First-principles data

Formula, Space group, Case, Theory, Remark, Defect formation enthalpy ΔH_f [eV]
Sn2PtSSe5, "P3m1, No. 156", "neutral antisite selenium on the tin sublattice (site 1 of 2), 36-atom cell, from the pure elements", r2SCAN, doubtful: it includes the strain energy of another functional's geometry, 1.9
ordered Ge0.9375Si0.0625, "P3m1, No. 156", "neutral germanium monovacancy (site 10 of 15), 48-atom cell, Si-rich", PET-OMat-S (machine-learned potential), -, 2.4
In2GaAlAs4, "R3m, No. 160", "neutral indium monovacancy (site 2 of 2), 32-atom cell, from the pure elements", MS2, doubtful: it includes the strain energy of another functional's geometry, 3.2
Mo4SSe3Te4, "P3m1, No. 156", "neutral antisite tellurium on the selenium sublattice (site 2 of 3), 48-atom cell, from the pure elements", rVV10, -, 0.6
ordered In0.5Ga0.5N, "R3m, No. 160", "neutral antisite gallium on the indium sublattice, 28-atom cell, from the pure elements", PET-OMat-S (machine-learned potential), -, -1.3
Ti2TaNi2Al11, "P4mm, No. 99", "neutral antisite titanium on the nickel sublattice (next to 12 Al), 32-atom cell, from the pure elements", PET-OMat-S (machine-learned potential), -, 0.3
HfSn3S8, "R-3m, No. 166", "neutral tin monovacancy, 24-atom cell, from the pure elements", PBEsol, -, 2.4
InGa3TeSe3, P3m1, "neutral Ga vacancy (site 3 of 3), under +2% of biaxial strain in the (0001) plane (on the ordered crystal's own axes), 32-atom cell, from the pure elements", PBE+D3(BJ), -, 2.6
ordered Hf0.75Zr0.25N, "I4/mmm, No. 139", "neutral nitrogen monovacancy (next to 4 Hf and 2 Zr), 32-atom cell, from the pure elements", WC, doubtful: it includes the strain energy of another functional's geometry, 3.9
GaAl3As4, Amm2, "neutral Al-on-As antisite (next to 4 Al), 32-atom cell, from the pure elements", PBEsol, -, 3.7
ordered Ge1.5Si1.5N4, "P-6, No. 174", "neutral nitrogen monovacancy (next to 3 Si), 28-atom cell, from the pure elements", LDA, doubtful: it includes the strain energy of another functional's geometry, 6.4
Janus PtSSe, "P3m1, No. 156", "neutral interstitial sulfur, 27-atom cell, from the pure elements", PET-MAD-S 1.6 (machine-learned potential), doubtful: it includes the strain energy of another functional's geometry, 3.4
In2GaAlN4, I-4, "neutral Al-on-Ga antisite, 32-atom cell, from the pure elements", SevenNet-l3i5 (machine-learned potential), -, -1.8
ordered Ge0.25Si0.75, "C2/m, No. 12", "neutral interstitial silicon, 32-atom cell, Ge-rich", SCAN, doubtful: it includes the strain energy of another functional's geometry, 4.3
SnGe4Si, "P3m1, No. 156", "neutral copper interstitial, 54-atom cell, from the pure elements", r2SCAN, doubtful, 1.6
PdAu3, "I4/mmm, No. 139", "neutral gold monovacancy (site 1 of 2), 32-atom cell, Au-rich", r2SCAN, doubtful: it includes the strain energy of another functional's geometry, 0.7